DFT results

Calculations on orthorhombic MnSiN<sub>2</sub> [No. 33] (spins ferromagnetic) with DFT-HSE06 yield a magnetic moment of 1.25 μB/atom. With DFT-r2SCAN, we obtain for Rb4VS4 [P-43m] a magnetic moment of 0.11 μB/atom. With optB88-vdW, we obtain for Pd3Co3Si2Ge [Pm] (+6.75% shear strain between [001] and [010]) a magnetic moment of 0.20 μB/atom. Calculations on orthorhombic Ti<sub>2</sub>WVO<sub>8</sub> [No. 47] (on the lattice of HfWTi2O8) with DFT (LDA) yield a magnetic moment of 0.14 μB/atom. Calculations on orthorhombic Mn<sub>2</sub>Sr<sub>2</sub>O<sub>5</sub> [No. 55] (-0.75% biaxial strain in the (010) plane) with PBE+U (remark: not the ground state) yield a magnetic moment of 0.89 μB/atom. Calculations on IrRhCo2 [R-3m] (+2.25% shear strain between [0001] and [1-100]) with revTPSS yield a magnetic moment of 1.00 μB/atom. With DFT-PBE, we obtain for cubic NiFe<sub>7</sub> [No. 229] (-3% uniaxial strain along [110]) a magnetic moment of 2.22 μB/atom. Calculations on trigonal VSeTe [No. 164] (P-3m1 order with 25% unlike pairs) with PBE+D3(BJ) yield a magnetic moment of 0.28 μB/atom. With DFT-PBE, we obtain for tetragonal RuTiSr<sub>2</sub>O<sub>6</sub> [No. 87] (-0.5% biaxial strain in the (001) plane) a magnetic moment of 0.20 μB/atom. With DFT-PBEsol, we obtain for cubic OsCdSr<sub>2</sub>O<sub>6</sub> [No. 225] a magnetic moment of 0.20 μB/atom. Calculations on MgCo6Ga6 [P6/mmm] with DFT-r2SCAN yield a magnetic moment of 0.63 μB/atom. With SCAN, we obtain for trigonal Ni<sub>5</sub>CoO<sub>6</sub> [No. 164] (+2.4% biaxial strain in the (0001) plane) a magnetic moment of 0.08 μB/atom. Calculations on a 2D sheet of NiO (+1% biaxial strain in its plane) with MS2 yield a magnetic moment of 0.62 μB/atom. Calculations on monoclinic Fe<sub>2</sub>Rb<sub>4</sub>Cs<sub>2</sub>O<sub>5</sub> [No. 12] with PBE+U yield a magnetic moment of 0.00 μB/atom. Calculations on rhombohedral MnBaO<sub>3</sub> [No. 160] with mBJ yield a magnetic moment of 0.20 μB/atom. Calculations on tetragonal RuZrSr<sub>2</sub>O<sub>6</sub> [No. 87] with AM05 yield a magnetic moment of 0.20 μB/atom. Calculations on orthorhombic Ni<sub>5</sub>Pt<sub>4</sub>Fe<sub>2</sub>Mn [No. 47] (-2% uniaxial strain along [100]) with DFT-PBEsol yield a magnetic moment of 1.19 μB/atom. With DFT-PBE, we obtain for orthorhombic MnTaH [No. 38] a magnetic moment of 0.49 μB/atom. Calculations on orthorhombic NiCu<sub>2</sub>Co [No. 65] (on the lattice of CoPt2Ni) with DFT-PBE yield a magnetic moment of 0.56 μB/atom. With DFT-PBE, we obtain for tetragonal Cd<sub>8</sub>Cr<sub>4</sub>Lu [No. 139] a magnetic moment of 0.00 μB/atom. Calculations on monoclinic FeGeO<sub>3</sub> [No. 15] (+3% biaxial strain in the (001) plane) with HSE03 yield a magnetic moment of 0.80 μB/atom. With DFT-PBE, we obtain for Sm3InN [Pm-3m] a magnetic moment of 3.44 μB/atom. Calculations on monoclinic Sb<sub>2</sub>Cr<sub>4</sub>O<sub>11</sub> [No. 12] with PBE+U yield a magnetic moment of 0.47 μB/atom. Calculations on RuFe [Cmmm] (at 12 GPa) with DFT-PBE yield a magnetic moment of 1.52 μB/atom. With PBEsol0, we obtain for SrFe2P4O14 [P-1] (spins alternating (001) planes) a magnetic moment of 0.00 μB/atom. With DFT-r2SCAN, we obtain for rhombohedral V<sub>3</sub>TiO<sub>6</sub> [No. 146] (-0.5% biaxial strain in the (0001) plane) a magnetic moment of 0.15 μB/atom. Calculations on cubic SnFeLa<sub>2</sub>S<sub>6</sub> [No. 225] with RPBE yield a magnetic moment of 0.17 μB/atom. Calculations on hexagonal close-packed Ni with TPSS yield a magnetic moment of 0.63 μB/atom. When Ni (Fm-3m) is measured, the saturation moment per atom is 0.616 μB (near 0 K). With DFT-PBE, we obtain for trigonal CuCo<sub>2</sub>W [No. 156] a magnetic moment of 0.61 μB/atom. Calculations on Fe2Ni [I4/mmm] (-0.8% biaxial strain in the (001) plane) with DFT-PBE yield a magnetic moment of 1.87 μB/atom. Calculations on monoclinic VSnSe<sub>4</sub> [No. 7] with DFT (LDA) yield a magnetic moment of 0.17 μB/atom. Calculations on hexagonal Ni<sub>5</sub>Lu [No. 191] (+2.25% shear strain between [0001] and [11-20]) with RPBE yield a magnetic moment of 0.28 μB/atom.